First-principles data

Task: estimate the LDA result for Mn2PBr (space group #156).
Answer: mean Fermi velocity 1.760 10⁵ m/s and largest spin moment on one atom 3.293 μB

Q: What does r2SCAN give for NaSn3 (space group Pm-3m) (+1.2% uniaxial strain along [001]) (remark: doubtful)?
A: The mean Fermi velocity is 7.370 10⁵ m/s.

Q: What does PBE give for tetra-auricupride (AuCu) (at p = 1.5 GPa) (remark: doubtful)?
A: The mean Fermi velocity is 10.98 10⁵ m/s.

Task: estimate the PBE result for WC (space group Fm-3m) (remark: doubtful).
Answer: mean Fermi velocity 7.345 10⁵ m/s, Young's modulus (Hill average) 435.2 GPa and elastic constant C11 738.6 GPa
In the lab, WC (simple hexagonal, P-6m2) shows a Young's modulus of 696 GPa.

Q: What does PBEsol give for InGaNSb (space group #156) (ε_biax = +1% in the (0001) plane, all other strains zero) (remark: doubtful)?
A: The mean Fermi velocity is 4.276 10⁵ m/s.

Q: What does PBE give for TiMoN2 (space group P-3m1) (on the lattice of ZrMoN2)?
A: The mean Fermi velocity is 3.165 10⁵ m/s.

Task: estimate the LAK result for HfVN2 (space group #187) (remark: doubtful).
Answer: mean Fermi velocity 3.339 10⁵ m/s

Task: estimate the PBE result for NiCu (space group #65) (at p = 6 GPa).
Answer: mean Fermi velocity 3.312 10⁵ m/s

Q: What does PBE+D3(BJ) give for CuIn (space group R-3m) (remark: doubtful)?
A: The mean Fermi velocity is 11.07 10⁵ m/s.

Task: estimate the PBEsol result for HfMoP2 (space group #44) (ε_[001] = -2.4%, uniaxial).
Answer: mean Fermi velocity 3.118 10⁵ m/s, energy relative to the unstrained cell 5.521 meV/atom and uniaxial stress, positive in tension -4.810 GPa

Q: What does PW91 give for ordered In0.5Al0.5As (space group #187)?
A: The mean Fermi velocity is 4.015 10⁵ m/s.

Task: estimate the revPBE result for bcc magnesium (remark: doubtful).
Answer: mean Fermi velocity 11.15 10⁵ m/s